Calculated properties

Compound  Symmetry  Functional  Bulk modulus K [GPa]
Cu2Mn3Se4  P-43m  r2SCAN meta-GGA  57